Calculated properties

InGaS3 in R32 by PBEsol → C13 57.30 GPa, C33 133.7 GPa, C44 22.61 GPa
HfTiN2 in P-6m2, No. 187 by PBE → C13 112.1 GPa, C33 578.9 GPa, C44 97.19 GPa, Voigt-Reuss-Hill Poisson ratio ν_VRH 0.261, isotropic aggregate VP 6.816 km/s, polycrystalline shear wave velocity 3.877 km/s